{"formula": "NpGeBr6", "sg": "C2/m, no. 12", "xc": "r²SCAN+rVV10 shifted to the HSE06 gap", "calculated offset of the absorption onset above the band gap [eV]": 0.12, "energy at which direct absorption first reaches 10 per micrometre [eV]": 2.83, "optical absorption coefficient for vertical transitions at a wavelength of 589 nm [per μm]": 1.7, "maximum theoretical PV efficiency for a 0.5-micrometer-thick absorber (direct absorption only) [%]": 18.8}
{"formula": "LaGeSi", "sg": "Immm", "xc": "r²SCAN", "interband imaginary permittivity ε″ at 0.5 eV": 66, "interband imaginary permittivity ε″ at 0.75 eV": 42, "interband imaginary permittivity ε″ at 1 eV": 25, "interband imaginary permittivity ε″ at 1.25 eV": 25, "interband imaginary permittivity ε″ at 1.5 eV": 26, "interband imaginary permittivity ε″ at 2 eV": 17}
{"formula": "VZnCsCl6", "sg": "C2, no. 5", "xc": "HSE06", "calculated VBM–CBM gap [eV]": 3.03}
{"formula": "Co6O5F7", "sg": "P1", "xc": "r²SCAN+U", "per-atom electron population of the occupied Co(3d) states": 6.9, "occupied Co 3d band center relative to the valence band maximum [eV]": -3.85, "per-atom electron population of the occupied O(2p) states": 5.0, "occupied O 2p band center relative to the valence band maximum [eV]": -2.91, "per-atom electron population of the occupied F(2p) states": 5.7, "occupied F 2p band center relative to the valence band maximum [eV]": -4.66}
{"formula": "C28H18Cl6", "sg": "P-1, no. 2", "xc": "r²SCAN+rVV10", "modulus of rigidity (G) [GPa]": 4.2, "modulus of elasticity in tension [GPa]": 11.4, "Poisson coefficient": 0.34, "ρ_calc [g/cm³]": 1.59, "hydrostatic bulk modulus [GPa]": 11.4, "universal elastic anisotropy (A_U)": 6.7}
{"formula": "TcPoF6", "sg": "C2/m", "xc": "r²SCAN+rVV10", "b-axis hole effective mass [m₀]": 3.2, "hole effective mass at 14° from [10−1] [m₀]": 4.3, "hole effective mass at 22° from [101] [m₀]": 6.2}
{"formula": "HfMoIr6", "sg": "P4/mmm", "xc": "r²SCAN", "N(E_F) with SOC [per eV per atom]": 0.33}
{"formula": "AgCe3GeS7", "sg": "P63, no. 173", "xc": "r²SCAN shifted to the HSE06 gap", "energy at which direct absorption first reaches 1 per micrometre [eV]": 2.96, "calculated offset of the absorption onset above the band gap [eV]": 0.21, "energy at which direct absorption first reaches 10 per micrometre [eV]": 4.47, "optical absorption coefficient for vertical transitions at a wavelength of 589 nm [per μm]": 0.00, "maximum theoretical PV efficiency for a 0.5-micrometer-thick absorber (direct absorption only) [%]": 3.6}
{"formula": "Na2PaSnTe4", "sg": "P2/m", "xc": "HSE06", "calculated E_g^dir [eV]": 1.17}
{"formula": "AuCr4Se8", "sg": "F-43m", "xc": "r²SCAN", "electric field gradient (EFG) V_zz at gold nuclei [×10²¹ V/m²]": 0.00, "electric field gradient (EFG) V_zz at chromium nuclei [×10²¹ V/m²]": 0.12, "EFG asymmetry (Cr)": 0.00, "magnitude of C_Q(Cr) [MHz]": 0.442, "highest ν_NQR(Cr) [MHz]": 0.221}
{"formula": "SbSeCl", "sg": "Pnma, no. 62", "xc": "r²SCAN+rVV10", "average electron effective mass [m₀]": 0.50}
{"formula": "AcGeIrO6", "sg": "P-31c", "xc": "r²SCAN", "electric field gradient (EFG) V_zz at oxygen nuclei [×10²¹ V/m²]": 7.11, "EFG asymmetry (O)": 0.84, "magnitude of C_Q(O) [MHz]": 4.40, "highest ν_NQR(O) [MHz]": 1.20}
{"formula": "TiIn3Sc3Se8", "sg": "R-3m, no. 166", "xc": "HSE06", "calculated VBM–CBM gap [eV]": 0.00}
{"formula": "C6H4F3N", "sg": "P212121, no. 19", "xc": "r²SCAN+rVV10", "average electron effective mass [m₀]": 2.80}
{"formula": "Cu2ScY2", "sg": "P4/mbm, no. 127", "xc": "r²SCAN", "ω_p [eV]": 2.48, "v_F,rms [×10⁵ m/s]": 2.40, "resistivity–mean free path product (ρλ) [×10⁻¹⁶ Ω m²]": 20.9, "lowest Drude plasma frequency [eV]": 2.23, "largest principal value of ω_p [eV]": 2.92, "electrical resistivity times electron mean free path (ρ·λ) for transport along the best axis [×10⁻¹⁶ Ω m²]": 15.7}
{"formula": "PdLa2Ge2", "sg": "C2/m, no. 12", "xc": "r²SCAN", "interband imaginary permittivity ε″ at 3 eV": 11, "interband imaginary permittivity ε″ at 5 eV": 8.9}